DFT results

Calculations on MnBaPF [No. 129] (anion: P) with r2SCAN yield an energy change on hydrolysis to give PH₃ of -0.35 eV per H₂O.